Computed values

m-hafnium oxide, (Sc_{Hf}–Hᵢ) defect complex, charge +1, spin 1/2, about C1 symmetry, nucleus: Hf with 7 O at 2.02 to 2.26 Å, 2.15 Å from the atom with the most spin; PBEsol on HSE06 geometries (remark: the isotropic part lacks core polarization); isotropic hyperfine coupling constant of ¹⁷⁷Hf: -13.2 MHz; dipolar ¹⁷⁷Hf hyperfine coupling constant T (A∥ = a_iso + 2T): -0.38 MHz